Computed values

O₅Ta₂ [Cmmm, No. 65] by vdW-DF-cx -> calculated band gap 2.01 eV; vs measured: O5Ta2 (phase not stated): band gap 4.0 eV (approximate)
MoSeTe [P6̄m2, No. 187], Sb on the Te site (Sb_Te), 1 out of 8 by PBE+D3(BJ) -> a 3.353 Å, unit cell dimension c 13.32 Å, doped-site bond distance d_avg, averaged over the 3 nearest neighbours 2.775 Å, change in average atomic volume -0.966 %
SbSn₂ [P2, No. 3] by PBEsol -> formation energy 0.00 eV per atom
6H-CdI₂ [P3m1, No. 156], Se on the I site (Se_I) (site 3 of 6), 16.7% Se doping by PBE+D3 -> total spin magnetic moment of the cell 1 μ_B, largest single-site spin moment (m_max) 0.396 μ_B